{"formula": "calcium palladium gold silicide (Ca2Pd3AuSi4)", "sg": "P-4m2, #115", "case": "neutral point defect V_{Pd} (site 3 of 3), 40 atoms per supercell", "xc": "vdW-DF3-opt1", "electronic density of states near the Fermi level (within about 0.4 eV) [states/eV per atom]": 0.476}
{"formula": "CaMgS2O8", "sg": "P-3m1", "xc": "vdW-DF3-opt1", "remark": "doubtful", "hole eff. mass (directional harmonic avg.) [mₑ]": 2.537}
{"formula": "Y-Ni-Ga-Sn compound Y3NiGa3Sn2", "sg": "P-62m, #189", "xc": "SevenNet-0 (machine-learned potential)", "lowest Γ-point phonon frequency excluding acoustic modes (imaginary reported as negative) [1/cm]": 55.64}
{"formula": "BaPdO3", "sg": "C2/m", "xc": "mBJ", "remark": "doubtful", "hole eff. mass (directional harmonic avg.) [mₑ]": 3.015}
{"formula": "SrAu8Ag3", "sg": "Cm", "case": "Li substituting for Ag (next to 4 Ag and 12 Au), 11.1% Li", "xc": "r2SCAN", "cell length a [angstrom]": 9.559, "b-axis length [angstrom]": 5.513, "lattice parameter c [angstrom]": 9.621, "average distance from the dopant site to its 16 nearest neighbors [angstrom]": 3.229, "relative change in volume per atom [%]": 0.024}
{"formula": "NbMoSe2Te2", "sg": "Cm, #8", "case": "2D sheet, 1-layer", "xc": "r2SCAN+rVV10", "electronic density of states near the Fermi level (within about 0.2 eV) [states/eV per atom]": 0.643}
{"formula": "ordered Mg0.5Zn0.5Pd", "sg": "I4/mmm, #139", "case": "neutral point defect Mg_{Zn}, 32 atoms per supercell", "xc": "HSE06", "electronic density of states near the Fermi level (within about 0.4 eV) [states/eV per atom]": 0.215}
{"formula": "sodium lithium lead antimonide (Na2Li2PbSb2)", "sg": "R-3m, #166", "xc": "PET-MAD-S 1.6+D3(BJ) (machine-learned potential)", "elastic constant C44 [GPa]": 19.25, "ν (Hill average)": 0.223, "longitudinal sound speed in the polycrystalline material [km/s]": 3.427, "speed of sound (shear waves, polycrystal) [km/s]": 2.047, "Debye temperature from elastic constants [K]": 231.2}
{"formula": "TaW3Mo4", "sg": "Pmmm", "case": "neutral W vacancy (site 1 of 2), 32-atom cell, from the pure elements", "xc": "OFR2", "remark": "doubtful: it includes the strain energy of another functional's geometry", "energy of formation [eV]": 3.75}
{"formula": "Pb3Sn3SeTe5", "sg": "P2/m", "case": "(110) surface, 11.6 Å film", "xc": "PBEsol", "E_vac − E_CBM [eV]": 4.16}
{"formula": "Co-Ni compound Co4Ni3", "sg": "P63/m, #176", "xc": "PBEsol+DMFT", "max. long-lived d moment (PM state) [μ_B]": 0.879, "largest instantaneous d-shell magnetic moment [μ_B]": 1.641, "m*/m_band": 2.241}
{"formula": "tantalum aluminum boride (TaAlB)", "sg": "Cmcm, #63", "case": "(001)-oriented surface, t_film = 7.7 Å", "xc": "LDA", "remark": "doubtful: it includes the strain energy of another functional's geometry", "surface energy per unit area [J/m2]": 2.80}